DFT results

NaNbO2 (P63/mmc) was studied in r2SCAN meta-GGA, where its volumetric mass density equals 5.64 g/cm3, its E_hull (compound itself excluded from the hull) equals -88 meV/atom and its atomisation energy per atom equals 5.76 eV per atom.
Ba5In6O14 (Cmc21) was studied in an optimally tuned hybrid (PBE-based), where its tuned fraction of short-range exact exchange equals 23.8 % and its quadratic spread of the Wannier function used to tune the functional equals 1.48 Å².
NbLi7O6 (No. 1) was studied in r2SCAN meta-GGA, where its total magnetic moment per atom equals 0.0 μ_B/atom.
Within r2SCAN meta-GGA, CaRh2Si2 (I4/mmm) is found to have a volumetric mass density of 6.05 g/cm3, an E_hull (compound itself excluded from the hull) of -115 meV/atom, an atomisation energy per atom of 5.50 eV per atom and a DOS at the Fermi level of 0.28 per eV per atom.
Within r2SCAN meta-GGA, orthorhombic PtSi (no spin) is found to have a volumetric mass density of 12.29 g/cm3, an atomisation energy per atom of 5.85 eV per atom and a DOS at the Fermi level of 0.224 per eV per atom. As measured, PtSi (MnP type, Pnma) has a density of 12.394 g/cm³ (X-ray density).
Within r2SCAN+rVV10, naumannite (Ag2Se) is found to have a total magnetic moment per atom of 0.0 μ_B/atom.
diamond-cubic Ge (No. 227) was studied in r2SCAN+rVV10, where its volumetric mass density equals 5.35 g/cm3, its E_hull (compound itself excluded from the hull) equals -2 meV/atom and its atomisation energy per atom equals 4.06 eV per atom. When it is measured, the density is 5.36 g/cm³ (diamond, 293 K) and the cohesive energy is 3.85 eV per atom (experimental).
Zn2InCr3S8 (R-3m) was studied in r2SCAN meta-GGA, where its volumetric mass density equals 4.16 g/cm3, its E_hull (compound itself excluded from the hull) equals 22 meV/atom and its atomisation energy per atom equals 3.81 eV per atom.
CaTi2SnO6 (Pmc21) was studied in r2SCAN+rVV10, where its bulk modulus equals 132 GPa.
PtNi7Si8 (No. 2) was studied in r2SCAN meta-GGA, where its photon-energy span of the hyperbolic band equals 0.00 eV, its C* (CIE L*C*h) equals 4, its L* equals 75.8, its CIE a* equals -3, its b* value equals 3 and its lowest plasma energy ħω_p over all polarisations equals 4.04 eV.
Within r2SCAN meta-GGA, the (11-24) facet of AlCuZr4 (No. 187) (remark: perhaps lowered by a distortion) is found to have an E_surf of 1.8 J/m².
Within Boltzmann equation in r2SCAN, Cd6PbO8 (No. 225) is found to have a r2SCAN coherence fraction κ_C/(κ_P + κ_C) at 300 K of 12.05 %, a κ_L anisotropy (max/min) at 300 K from the r²SCAN phonon BTE of 1.00, a worst-direction phonon thermal conductivity k_ph at 300 K (Boltzmann transport, r2SCAN) of 3.76 W/mK, a mean relative phonon linewidth at 300 K (r2SCAN) of 6.3 % and a direction-averaged lattice contribution to the thermal conductivity at 300 K from Boltzmann transport theory at the r2SCAN level of 3.76 W/mK.
Within r2SCAN+D4, AcSiSe3 (No. 14) is found to have a static k value of 12.
Ta4TiRa3O15 (No. 7) was studied in TASK, where its calculated E_g^dir − E_g (TASK) equals 0.32 eV.
Within strained cells' levels (r2SCAN, without spin-orbit coupling), α-KNO3 (Pnma) is found to have a hole deformation potential of 0.9 eV.
CdSr3Li (No. 63) was studied in r2SCAN+rVV10, where its ⟨ε_2^inter⟩ (λ = 800–2500 nm) equals 19.9, its mean absorption cross section per unit volume of a small sphere in water at wavelengths from 700 to 1350 nm equals 7.8 μm² per μm³ and its mean absorption cross section per unit volume of a small sphere in water at wavelengths from 400 to 700 nm equals 52.1 μm² per μm³.
The (001) facet of In3ScS6 (No. 141) was studied in r2SCAN+rVV10, where its valence band maximum below the vacuum level equals 6.2 eV.
Within r2SCAN meta-GGA, Ni4Pt7 (P-1) is found to have a V/N of 14 Å³/atom.
Within r2SCAN meta-GGA, RuMo2Nb3 (No. 164) is found to have a V/N of 16 Å³/atom.
Within r2SCAN+rVV10, the (001) surface of ruarsite (RuAsS) (P21/c) is found to have an E_surf of 1.5 J/m².
cubic FeBaO3 (No. 221) was studied in r2SCAN+DMFT at 600 K, paramagnetic, with an assumed rate for phonons, where its ρ_DMFT(600 K) equals 475 μΩ-cm and its DMFT Seebeck coefficient at 600 K equals -4.4 μV/K.
The (111) facet of MoCs3F6 (No. 225) was studied in r2SCAN+U (remark: may be polar), where its E_surf equals 0.4 J/m².
Within DFT (PBEsol), SnPtSc (No. 190) is found to have a formation energy from the elements of -1.0 eV per atom.
Sn6Fe6Lu (No. 191) was studied in r2SCAN+DMFT at 600 K with a fixed double counting, paramagnetic, with an assumed rate for phonons, where its ρ_DMFT(600 K) equals 180 μΩ-cm.